{"formula": "bare (111)-oriented aluminum surface", "case": "C atom (bonded to 3 H and N; C-N 1.47 Å; one of 4 alike) of intact adsorbed Sn(NMe2)4, adsorbed at a surface density of 0.91 × 10¹⁴ per cm²", "xc": "r2SCAN ΔSCF on r2SCAN+rVV10 geometries", "remark": "its lab check passed, but had no case like this; partly dissociated, with a bond stretched by over 18%; at best metastable, as a reacted form is lower", "C 1s BE (vs. EF, one-point calibration to experiment) [eV]": 285.38}
{"formula": "α-cristobalite SiO2 (101) with a trimethylsiloxy grafting density of 2.4 nm⁻² and a surface OH density of 2.4 nm⁻²", "case": "C atom (in a molecule with no bond to the surface; bonded to 3 H and C; C-C 1.53 Å) of intact adsorbed 2,2,6,6-tetramethyl-3,5-heptanedione (enol), adsorbed at a surface density of 0.61 × 10¹⁴ per cm²", "xc": "PBEsol ΔSCF on r2SCAN+rVV10 geometries", "remark": "its lab check passed, but had no case like this; one of several forms of this termination", "BE(C 1s) relative to E_vac of the surface prior to adsorption (single-line experimental calibration) [eV]": 289.46}